With HSE12s, we obtain for Ir1 Nb1 [Cmmm] a density of states within about 0.2 eV of the Fermi level of 0.576 states/eV per atom and a mean Fermi velocity of 4.602 10⁵ m/s.
Calculations on Ni2 Si2 Zr1 [I4/mmm] (+0.75% uniaxial strain parallel to [001]) with HSE06 hybrid DFT yield a density of states within about 0.2 eV of the Fermi level of 0.368 states/eV per atom, an energy relative to the unstrained cell of 0.411 meV/atom and a uniaxial stress, positive in tension of 1.210 GPa.
Calculations on Cd1 Nb1 Ni1 [F4̄3m] with HSE06 hybrid DFT yield a density of states within about 0.2 eV of the Fermi level of 1.163 states/eV per atom and a mean Fermi velocity of 2.882 10⁵ m/s.
Calculations on Ag1 Mg1 Zr4 [P4/mmm] (fixed MgZr₄Cu cell) with LDA (VWN) yield a density of states within about 0.2 eV of the Fermi level of 0.987 states/eV per atom.
Calculations on Y3B2 [R-3m] with r2SCAN+D3(BJ) yield a density of states within about 0.2 eV of the Fermi level of 0.984 states/eV per atom.
Calculations on Ag3 Au2 Zn1 [P4/mmm] (fixed Mg₃Au₂Zn cell) with HSE06 hybrid DFT yield a density of states within about 0.2 eV of the Fermi level of 0.252 states/eV per atom.
With r2SCAN-L, we obtain for Ag1 Si3 Sr1 [I4mm] (fixed SrAgGe₃ cell) a density of states within about 0.2 eV of the Fermi level of 0.272 states/eV per atom.
With DFT (PBEsol), we obtain for Ga1 La1 Ni1 Pt1 [R3m] a density of states within about 0.2 eV of the Fermi level of 0.605 states/eV per atom, a mean Fermi velocity of 4.541 10⁵ m/s, a shear modulus (Hill average) of 33.42 GPa, a Young's modulus (Hill average) of 90.13 GPa, an elastic constant C11 of 168.0 GPa and an elastic constant C12 of 74.47 GPa.